At the TASK level, a Ge dangling bond with two Ge and one Si back-bond near the SiO2/Si0.25Ge0.75(001) interface, the Si0.25Ge0.75 relaxed (z = 0.5 Å into Si0.25Ge0.75, with z = 0 at interface 2) (remark: one site in one model; shallow levels aren't counted) shows a charge state stable throughout the band gap of Si0.25Ge0.75 of -1 e.